Simulation summary

trigonal RuZrTiN3 [P3m1, #156] was studied in SCAN, where its D(E) averaged from about 0.4 eV below to about 0.4 eV above E_F equals 0.343 states/eV per atom.

Within PBE+D3(BJ), an ultrathin sheet of hexagonal ReSTe [P63mc, #186] (N = 3 layers) is found to have a mean NN distance of 2.503 Å, a thickness between the outermost atoms of 16.73 Å and an average spacing between neighboring layers of 6.596 Å.

The (100) surface of HfTiSi2 [Pmn21] (3.7 Å film) was studied in PET-OMat-S (machine-learned potential), where its surface energy equals 1.89 J/m^2.

Within GGA-PBE, trigonal Si7C [P3m1, #156] is found to have a D(E) averaged from about 0.4 eV below to about 0.4 eV above E_F of 0.093 states/eV per atom and a mixing energy relative to C and Si in the P63/mmc structure of 221.7 meV atom⁻¹.

The (0001) facet of low quartz (SiO2) (d_slab = 9.2 Å) was studied in GGA-PBE, where its surface energy equals 2.22 J/m^2. Measurements on SiO2 (quartz, P3121) find a mean surface energy of 0.78 J/m² (powder).

A neutral selenium antisite on the sulfur site (Se_S) (site 2 of 2) in monoclinic Li2In2SeS3 [C2, #5] (48-atom simulation cell, with respect to the elemental phases) was studied in rev-vdW-DF2 (remark: doubtful: it includes the strain energy of another functional's geometry), where its formation energy E_f equals 0.39 eV.

Within GGA-PBE, the rhombohedral Si2GeSn(11-20) surface [R3m, #160] (H-terminated 6.1 Å slab) is found to have a calculated minimum vertical band gap of 1.500 eV.

Within MACE-MPA-0 (machine-learned potential), the orthorhombic MgZn3O4(010) surface [Amm2, #38] (d_slab = 7.8 Å) is found to have a surface energy of 2.29 J/m^2.

Within GGA-PBEsol, silver-site gold (Au_Ag) (next to 10 Ag and 2 Al) in monoclinic AgAl [P2/m, #10] (1 of 16 replaced) (remark: doubtful) is found to have a D(E) averaged from about 0.4 eV below to about 0.4 eV above E_F of 0.291 states/eV per atom.

Within MACE-MPA-0 (machine-learned potential), gallium-site tin (Sn_Ga) (next to 3 As and 1 P) in tetragonal Ga5PAs4 [I-4, #82] (1 of 15 replaced) is found to have a substitution energy E_sub of 0.88 eV.

the hexagonal SrLa(11-20) surface [P-6m2, #187] (d_slab = 9.6 Å) was studied in GGA-PBEsol, where its workfunction equals 2.65 eV.

monoclinic SnPtSe4 [C2/c, #15] was studied in optB88-vdW, where its ΔH_f equals -0.39 eV per atom.